DFT results

r²SCAN gives R-Nb$_{2}$O$_{5}$ an energy of formation of -2.9 eV/atom. Experimentally, Nb2O5 (phase not stated) has a formation enthalpy of -463.2 kcal/mol (298 K).
r²SCAN+rVV10 predicts that the (0001) surface of Hg$_{2}$Cd$_{3}$Cl$_{10}$ in R$\bar{3}$m (alternate slab termination) has a surface energy of 0.1 J/m2.
HSE predicts that CsTlF2 in P21/m has a calculated least direct gap of 4.97 eV.
HSE gives Ba$_{2}$Be$_{3}$O$_{5}$ in P321 a calculated band gap of 4.5 eV.
r²SCAN+rVV10 gives SrBi$_{2}$O$_{6}$ in P$\bar{3}$1m a density of 7.03 g/cm³, an energy above competing phases of 34 meV/atom and a cohesive energy of 4.23 eV/atom.
LDA gives Sn solute in (001)-oriented Si (−4% strain) in contact with Sb at Δμ = −0.35 eV a surface energy of 0.893 J/m², a mean surface stress of -0.547 N/m, a distance to a phase boundary of 0.44 eV and a segregation energy of -0.324 eV.
r²SCAN predicts that Ba$_{4}$Ac$_{2}$Al$_{9}$ in R$\bar{3}$m has a net moment of 0.0 μB/atom.
r²SCAN+rVV10 predicts that BaCu in R$\bar{3}$m has a density of 4.79 g/cm³, an energy above competing phases of -14 meV/atom, a cohesive energy of 3.20 eV/atom and a states at Fermi level of 0.52 per eV per atom.
HSE predicts that Y$_{2}$WO$_{6}$ in Ccce has a calculated least direct gap of 4.40 eV.
r²SCAN gives Ni$_{2}$Cu$_{2}$Be$_{3}$Ge in P4/mmm a density of 6.92 g/cm³, an energy above competing phases of 107 meV/atom, a cohesive energy of 4.20 eV/atom and a states at Fermi level of 0.31 per eV per atom.
r²SCAN+rVV10 gives Sillén-type BaBiO2Br in Cmcm a density of 6.71 g/cm³, an energy above competing phases of -76 meV/atom and a cohesive energy of 4.58 eV/atom.
r²SCAN gives La$_{2}$Th$_{3}$N$_{4}$ in R$\bar{3}$m an energy of formation of -1.5 eV/atom.
r²SCAN predicts that MgTlBi in Pnma has a volume of 30 Å³/atom.
r²SCAN gives KLaSnO$_{4}$ in P$\bar{4}$2$_{1}$m an energy of formation of -2.5 eV/atom.
r²SCAN gives LuOsGa$_{3}$ in Pm$\bar{3}$m a volume of 17 Å³/atom.
GGA-PBE predicts that the (001) surface of La$_{3}$Al$_{2}$Ge$_{2}$ in Immm has a surface energy of 0.5 J/m2.